NbCd$_{3}$ (#221) by DFT (r2SCAN) => average Bader charge of Nb 0.76 e, average Bader charge of Cd -0.25 e